Simulation summary

We ran collision-limit rate theory on r2SCAN-D4//ωB97X-D3(BJ) on the gas-phase ligand exchange Ta(CH3O)5 + Al(CH3)3 → Ta(CH3O)4(CH3) + Al(CH3O)(CH3)2 (remark: not checked against measurements; no saddle was found, and the real rate may be far lower; the pair may be trapped as a complex) and found that its log10 k∞ at 100 °C (upper limit, k∞ in cm³ molecule⁻¹ s⁻¹) is -9.7, its log10 k∞ at 200 °C (upper limit, k∞ in cm³ molecule⁻¹ s⁻¹) is -9.6, its log10 k∞ at 300 °C (upper limit, k∞ in cm³ molecule⁻¹ s⁻¹) is -9.6 and its log10 k∞ at 400 °C (upper limit, k∞ in cm³ molecule⁻¹ s⁻¹) is -9.5.

When the gas-phase oxidative addition IrCp + CH3CH2I → Ir(C2H5)CpI is calculated with collision theory for hard spheres 5 Å across (remark: not checked against measurements; no saddle was found, and the real rate may be far lower; needs a change of spin, so may be far slower; may be far slower at low pressure; backside and radical paths weren't searched), the log10 k (upper bound, k in cm³ molecule⁻¹ s⁻¹, singlet path, high-pressure limit, 100 °C) is -9.6, the log10 k (upper bound, k in cm³ molecule⁻¹ s⁻¹, singlet path, high-pressure limit, 200 °C) is -9.6, the log10 k (upper bound, k in cm³ molecule⁻¹ s⁻¹, singlet path, high-pressure limit, 300 °C) is -9.6 and the log10 k (upper bound, k in cm³ molecule⁻¹ s⁻¹, singlet path, high-pressure limit, 400 °C) is -9.5.

When the gas-phase ligand exchange ScHCl2 + AlH3 → ScH2Cl + AlH2Cl is calculated with collision-limit rate theory on PW6B95-D3(BJ)//ωB97X-D3(BJ) (remark: not checked against measurements; no saddle was found, and the real rate may be far lower; the pair may be trapped as a complex), the log10 k∞ at 100 °C (upper limit, k∞ in cm³ molecule⁻¹ s⁻¹) is -18.1, the log10 k∞ at 200 °C (upper limit, k∞ in cm³ molecule⁻¹ s⁻¹) is -16.0, the log10 k∞ at 300 °C (upper limit, k∞ in cm³ molecule⁻¹ s⁻¹) is -14.7 and the log10 k∞ at 400 °C (upper limit, k∞ in cm³ molecule⁻¹ s⁻¹) is -13.7.

We ran collision-limit rate theory on PW6B95-D3(BJ)//ωB97X-D3(BJ) on the gas-phase ligand exchange TaH(CH3O)4 + AlH3 → TaH2(CH3O)3 + AlH2(CH3O) (remark: not checked against measurements; no saddle was found, and the real rate may be far lower; the pair may be trapped as a complex) and found that its log10 k∞ at 100 °C (upper limit, k∞ in cm³ molecule⁻¹ s⁻¹) is -9.6, its log10 k∞ at 200 °C (upper limit, k∞ in cm³ molecule⁻¹ s⁻¹) is -9.4, its log10 k∞ at 300 °C (upper limit, k∞ in cm³ molecule⁻¹ s⁻¹) is -9.3 and its log10 k∞ at 400 °C (upper limit, k∞ in cm³ molecule⁻¹ s⁻¹) is -9.3.

We ran collision-limit rate theory on PW6B95-D3(BJ)//ωB97X-D3(BJ) on Hf(CH3)2I2 + Al(CH3)3 → Hf(CH3)3I + Al(CH3)2I (gas-phase ligand exchange) (remark: not checked against measurements; no saddle was found, and the real rate may be far lower) and found that its log10 k∞ at 100 °C (upper limit, k∞ in cm³ molecule⁻¹ s⁻¹) is -13.2, its log10 k∞ at 200 °C (upper limit, k∞ in cm³ molecule⁻¹ s⁻¹) is -12.3, its log10 k∞ at 300 °C (upper limit, k∞ in cm³ molecule⁻¹ s⁻¹) is -11.6 and its log10 k∞ at 400 °C (upper limit, k∞ in cm³ molecule⁻¹ s⁻¹) is -11.1.

When the insertion channel of the gas-phase SiHCl + Ta(CH3)3Cl2 reaction leading to Ta(SiHCl2)(CH3)3Cl is calculated with collision theory for hard spheres 5 Å across (remark: not checked against measurements; no saddle was found, and the real rate may be far lower; may be far slower at low pressure), the log10 k∞ at 100 °C (upper limit, k∞ in cm³ molecule⁻¹ s⁻¹) is -9.5, the log10 k∞ at 200 °C (upper limit, k∞ in cm³ molecule⁻¹ s⁻¹) is -9.5, the log10 k∞ at 300 °C (upper limit, k∞ in cm³ molecule⁻¹ s⁻¹) is -9.4 and the log10 k∞ at 400 °C (upper limit, k∞ in cm³ molecule⁻¹ s⁻¹) is -9.4.

When the gas-phase reaction TaH3F2 + H2 → TaH4F + HF is calculated with collision-limit rate theory on PW6B95-D3(BJ)//ωB97X-D3(BJ) (remark: the same calculation in ωB97M-V missed its lab check on rates; no saddle was found, and the real rate may be far lower), the log10 k∞ at 100 °C (upper limit, k∞ in cm³ molecule⁻¹ s⁻¹) is -38.6, the log10 k∞ at 200 °C (upper limit, k∞ in cm³ molecule⁻¹ s⁻¹) is -31.9, the log10 k∞ at 300 °C (upper limit, k∞ in cm³ molecule⁻¹ s⁻¹) is -27.6 and the log10 k∞ at 400 °C (upper limit, k∞ in cm³ molecule⁻¹ s⁻¹) is -24.6.

We ran collision-limit rate theory on CCSD(T)//ωB97X-D3(BJ) on the gas-phase ligand exchange ScBr3 + GeH4 → ScHBr2 + GeH3Br (remark: not checked against measurements; no saddle was found, and the real rate may be far lower) and found that its log10 k∞ at 100 °C (upper limit, k∞ in cm³ molecule⁻¹ s⁻¹) is -29.9, its log10 k∞ at 200 °C (upper limit, k∞ in cm³ molecule⁻¹ s⁻¹) is -25.1, its log10 k∞ at 300 °C (upper limit, k∞ in cm³ molecule⁻¹ s⁻¹) is -22.0 and its log10 k∞ at 400 °C (upper limit, k∞ in cm³ molecule⁻¹ s⁻¹) is -19.8.

When CuI + BCl3 → CuCl + BCl2I (gas-phase ligand exchange) is calculated with collision-limit rate theory on r2SCAN-D4//ωB97X-D3(BJ) (remark: not checked against measurements; no saddle was found, and the real rate may be far lower), the log10 k∞ at 100 °C (upper limit, k∞ in cm³ molecule⁻¹ s⁻¹) is -18.8, the log10 k∞ at 200 °C (upper limit, k∞ in cm³ molecule⁻¹ s⁻¹) is -16.7, the log10 k∞ at 300 °C (upper limit, k∞ in cm³ molecule⁻¹ s⁻¹) is -15.3 and the log10 k∞ at 400 °C (upper limit, k∞ in cm³ molecule⁻¹ s⁻¹) is -14.3.

We ran collision-limit rate theory on PW6B95-D3(BJ)//ωB97X-D3(BJ) on Ti(CH3)3Br + Al(CH3)3 → Ti(CH3)4 + Al(CH3)2Br (gas-phase ligand exchange) (remark: not checked against measurements; no saddle was found, and the real rate may be far lower) and found that its log10 k∞ at 100 °C (upper limit, k∞ in cm³ molecule⁻¹ s⁻¹) is -14.2, its log10 k∞ at 200 °C (upper limit, k∞ in cm³ molecule⁻¹ s⁻¹) is -13.1, its log10 k∞ at 300 °C (upper limit, k∞ in cm³ molecule⁻¹ s⁻¹) is -12.5 and its log10 k∞ at 400 °C (upper limit, k∞ in cm³ molecule⁻¹ s⁻¹) is -12.0.

When the gas-phase ligand exchange ScCp2Cl + Zn(C2H5)2 → Sc(C2H5)Cp2 + Zn(C2H5)Cl is calculated with collision-limit rate theory on ωB97M-V//ωB97X-D3(BJ) (remark: not checked against measurements; no saddle was found, and the real rate may be far lower), the log10 k∞ at 100 °C (upper limit, k∞ in cm³ molecule⁻¹ s⁻¹) is -18.7, the log10 k∞ at 200 °C (upper limit, k∞ in cm³ molecule⁻¹ s⁻¹) is -16.9, the log10 k∞ at 300 °C (upper limit, k∞ in cm³ molecule⁻¹ s⁻¹) is -15.7 and the log10 k∞ at 400 °C (upper limit, k∞ in cm³ molecule⁻¹ s⁻¹) is -14.9.